Compound; Symmetry; System; Theory; Remark; Result
an adatom of Se on free-standing monolayer 1T-ZrSe2; -; -; r2SCAN+rVV10; such values missed their lab check; "E(2+/0) - E_VBM -0.35 eV; E_CBM - E(2+/0) 1.19 eV; (+2/0) charge transition level relative to the vacuum level -6.34 eV; E(0/2-) - E_VBM 1.01 eV; E_CBM - E(0/2-) -0.17 eV; (0/-2) charge transition level relative to the vacuum level -4.98 eV"
rhombohedral lithium niobate; #161; Ni interstitial; DD-RSH-CAM; "a lower state may be missing; less sure for a partly filled d or f shell; a charge may not be stable; this method missed its lab check"; "E(4+/3+) - E_VBM 1.52 eV; E_CBM - E(4+/3+) 4.78 eV; E(3+/2+) - E_VBM 1.63 eV; E_CBM - E(3+/2+) 4.66 eV"
monoclinic HfO2; P21/c; Sr on Hf's site, net spin 2 μB at charge +2 and 1 μB at charge +1, in a metastable form at charge +1; HISS; "the host itself traps this carrier about as well; this method missed its lab check"; "E(2+/+) - E_VBM 0.93 eV; E_CBM - E(2+/+) 5.64 eV"
baddeleyite (zirconium dioxide); -; Ge-on-Zr substitution, net spin moment: 0 μB for charge 0, 1 μB for charge -1; DFT-r2SCAN; "one charge is never the lowest (negative U); this method missed its lab check"; "E(0/-) - E_VBM 3.24 eV; E_CBM - E(0/-) 0.91 eV"